DFT results

When Nb4BaNa2O8 (P6_3/mmc) is calculated with r2SCAN+rVV10 with independent particles and HSE06's gap, at long wavelengths, the long-wavelength birefringence in the independent-particle approximation is 0.763 and the long-wavelength refractive index (IPA) is 2.75.
When Au2PdZn4O8 (Pmmm) (temperature: 300) is calculated with Boltzmann equation in PET-MAD, on a structure that the potential relaxed and DFT didn't, the MLIP-BTE ⟨κ_lat⟩ at 300 K is 9.95 W m-1 K-1, the lattice thermal conductivity along the most conductive direction at 300 K from the Boltzmann transport equation with a machine-learned potential is 18.15 W m-1 K-1, the κL along the lowest-κ direction at 300 K (MLIP, BTE) is 5.19 W m-1 K-1, the max-to-min anisotropy ratio of the phonon thermal conductivity at 300 K from BTE calculations with a machine-learned force field is 3.50, the average isotopically pure lattice thermal conductivity at 300 K (BTE, machine-learning potential) is 10.19 W m-1 K-1 and the phonon ⟨Γ/ω⟩ at 300 K (MLIP, BTE) is 1.74 %.
We ran r²SCAN on Cr3CN2 (P4/mmm) and found that its crystallographic density Dx is 5.56 g/cc, its ΔE vs. competing phases is 715 meV per atom, its cohesive energy is 4.47 eV atom⁻¹ and its total DOS at the Fermi energy is 0.48 per eV per atom.
When LaAsS3 (Pna2_1) is calculated with r2SCANh, the electronic dielectric constant is 7.40, the lowest optical phonon frequency ω_opt(Γ) is 45 cm-1 and the highest Γ-point phonon frequency including LO–TO splitting is 378 cm-1.
We ran the Bethe-Salpeter equation for an X-ray absorption spectrum (on r2SCAN's bands) on RuONCl3 (Cmcm) and found that its Bethe–Salpeter O 1s photoabsorption cross section at the lowest-energy peak is 6.84 Mb.
Measurements on (SF3)(BF4) (phase not stated) find a formation enthalpy of -2025 kJ/mol (298 K). When trifluorosulfonium tetrafluoroborate (R3) is calculated with r2SCAN+rVV10, the ΔEf is -2.36 eV atom⁻¹.
We ran r²SCAN on MgAl3B8 (P6/mmm) and found that its bulk modulus K is 188 GPa.
When GaAuZn2Te4 (I-42m) (temperature: 900, bands: hse06, carriers: electrons, doping: 19) is calculated with strained cells' stresses (r2SCAN+rVV10), the longitudinal elastic constant supplied to AMSET is 85 GPa.
We ran GGA-PBEsol on Y3N2S (P-3m1) and found that its shear modulus G is 97 GPa and its Young's modulus is 237 GPa.
When BaAcC4 (C2/m) is calculated with r²SCAN, the ΔEf is -0.17 eV atom⁻¹.
When Re3MoB4 (P3m1) is calculated with r²SCAN, the crystallographic density Dx is 13.45 g/cc, the ΔE vs. competing phases is 273 meV per atom, the cohesive energy is 6.76 eV atom⁻¹ and the total DOS at the Fermi energy is 0.54 per eV per atom.
As measured, LuTaO4 (phase not stated) has a density of 9.75 g/cm³. When LuTaO4 (P2/c) is calculated with HSE, the theoretical min. direct gap is 6.16 eV, the crystallographic density Dx is 9.39 g/cc and the ΔE vs. competing phases is -60 meV per atom.